Within DFT (HSE06), NiAs-type MnSe (P63/mmc, hexagonal) is found to have an Eg (HSE06 starting point for G₀W₀) of 2.16 eV.